DFT results

Ga2Zr5C3 [C2/m, no. 12] by SCAN+rVV10 -> mean density of states in a window of roughly ±0.4 eV centred on EF 0.298 states/eV per atom
Al3Pd2IrY3 [P31m, no. 157], Au on the Pd site (Au(Pd)), substituted fraction x = 1/6 by HSE06 hybrid DFT (remark: doubtful: the average over energy may be far from the value at the Fermi level itself, and can even change the other way) -> mean density of states in a window of roughly ±0.4 eV centred on EF 0.533 states/eV per atom
InHg10Ba3 [C2/m, no. 12], neutral Ba vacancy defect (Vac(Ba)) (18-fold site), cell size N_atoms = 28 by r2SCAN meta-GGA -> mean density of states in a window of roughly ±0.4 eV centred on EF 0.473 states/eV per atom
fcc Au, Ag substitutional (Ag(Au)), 12.5% Ag-doped by SCAN+rVV10 -> mean density of states in a window of roughly ±0.4 eV centred on EF 0.297 states/eV per atom
NiVSi [Pnma, no. 62] by r2SCAN meta-GGA -> mean density of states in a window of roughly ±0.4 eV centred on EF 0.724 states/eV per atom
In6Au5Sb4 [P1, no. 1], neutral Au vacancy defect (Vac(Au)) (site 5 of 5), cell size N_atoms = 30 by r2SCAN meta-GGA -> mean density of states in a window of roughly ±0.4 eV centred on EF 0.378 states/eV per atom
HfTi3Ga2 [Pmc21] by GGA-PBEsol -> mean density of states in a window of roughly ±0.4 eV centred on EF 1.165 states/eV per atom
Ru6Hf2C [Fm-3m, no. 225] by DFT-LDA -> mean density of states in a window of roughly ±0.4 eV centred on EF 1.041 states/eV per atom